CdZnO₂, slab model of the (11-20) surface, thickness: approx. 8 Å, indexing: ordered cell, substitution: Sn for outermost Cd | LDA | EA: 4.3 eV
SnPb₃O₄ (space group #107), two-dimensional crystal, 2 monolayers | rVV10 (remark: doubtful) | EA: 2.3 eV
Li₂ClF (space group #123), (1 1 0) surface plane, 4.8 Å slab | PBEsol+D3(BJ) (remark: doubtful: the cells may differ in a second way, such as a distortion that only some of them made, so their differences needn't come from the stated change) | EA: 0.6 eV
RbPb₂AsBr₂ (space group #187), (11-20) surface plane, 8.6 Å slab | r2SCAN+rVV10 | EA: 3.2 eV